Simulation summary

Hg3Te2Cl2 in I2_13, cubic / r²SCAN / magnetic moment per atom: 0.00 μB per atom
W2AlLiO8 in C2/c, monoclinic / r²SCAN / magnetic moment per atom: 0.00 μB per atom
BaK2Po2 in P-3m1, trigonal / r²SCAN+rVV10 / magnetic moment per atom: 0.00 μB per atom
TlCl3 in R-3c, rhombohedral / r²SCAN+rVV10 / magnetic moment per atom: 0.00 μB per atom